DFT results

the gas-phase dissociative ionization e⁻ + HfCp → Hf + Cp⁺ + 2 e⁻ was studied in CCSD(T)//ωB97X-D3(BJ) (remark: not checked against measurements; spin-contaminated; an atom's spin-orbit lowering may be too small), where its minimum energy thermochemically required for the reaction at 0 K equals 12.76 eV.

the gas-phase dissociative ionization e⁻ + ZrClBr2 → ZrClBr⁺ + Br + 2 e⁻ was studied in CCSD(T)//ωB97X-D3(BJ) (remark: not checked against measurements), where its minimum energy thermochemically required for the reaction at 0 K equals 11.80 eV.

Within ωB97M-V//ωB97X-D3(BJ), the gas-phase dissociative ionization e⁻ + SiCpCl → SiCp⁺ + Cl + 2 e⁻ (remark: not checked against measurements) is found to have a minimum energy thermochemically required for the reaction at 0 K of 9.39 eV.

the gas-phase ion-pair formation e⁻ + SnMe(OH)3 → SnMe(OH)2⁺ + OH⁻ + e⁻ was studied in CCSD(T)//ωB97X-D3(BJ) (remark: not checked against measurements), where its minimum energy thermochemically required for the reaction at 0 K equals 9.46 eV.

the gas-phase ion-pair formation e⁻ + Nb(NtBu)(OH)2 → Nb(OH)2⁻ + NtBu⁺ (rearranged) + e⁻ was studied in r2SCAN-D4//ωB97X-D3(BJ) (remark: not checked against measurements), where its minimum energy thermochemically required for the reaction at 0 K equals 10.77 eV.

the gas-phase dissociative electron attachment e⁻ + Zr(NH2)(NMe2)2 → Zr(NMe2)2⁻ + NH2 was studied in r2SCAN-D4//ωB97X-D3(BJ) (remark: not checked against measurements), where its minimum energy thermochemically required for the reaction at 0 K equals 4.00 eV.

Within ωB97M-V//ωB97X-D3(BJ), H atom loss from gaseous GeH2(thf) upon electron attachment to leave GeH(thf)⁻ as weakly associated fragments (thf: tetrahydrofuran) (remark: not checked against measurements) is found to have a minimum energy thermochemically required for the reaction at 0 K of 2.31 eV.

Within r2SCAN-D4//ωB97X-D3(BJ), the gas-phase ion-pair formation e⁻ + RuO2(OH)2 → RuO(OH)2⁺ + O⁻ + e⁻ (remark: not checked against measurements) is found to have a minimum energy thermochemically required for the reaction at 0 K of 12.12 eV.

Within ωB97M-V//ωB97X-D3(BJ), the gas-phase dissociative electron attachment e⁻ + ZnCl(OEt) → Zn(OEt) + Cl⁻ (remark: not checked against measurements) is found to have a minimum energy thermochemically required for the reaction at 0 K of 0.93 eV.

Within PBE0-D3(BJ)//ωB97X-D3(BJ), the gas-phase dissociative ionization e⁻ + SnCp(OH) → SnCp + OH⁺ + 2 e⁻ (remark: not checked against measurements) is found to have a minimum energy thermochemically required for the reaction at 0 K of 16.85 eV.

the gas-phase dissociative ionization e⁻ + HiPr-fmd → iPr-fmd + H⁺ + 2 e⁻ (parent molecule: N,N'-diisopropylformamidine) was studied in ωB97M-V//ωB97X-D3(BJ), where its minimum energy thermochemically required for the reaction at 0 K equals 17.53 eV.

the gas-phase dissociative ionization e⁻ + CBr3 → CBr2 + Br⁺ + 2 e⁻ was studied in B2GP-PLYP-D3(BJ)//ωB97X-D3(BJ) (remark: not checked against measurements), where its minimum energy thermochemically required for the reaction at 0 K equals 14.03 eV.